Calculated properties

* hexagonal Ti$_2$AlC(0001) on an orthorhombic TiGe$_2$(111) substrate: r²SCAN+rVV10 work of separation 3.73 J/m^2, minimum distance across the interface d$_{min}$ 2.45 angstrom, Φ(Ti$_2$AlC) − Φ(TiGe$_2$) 0.357 eV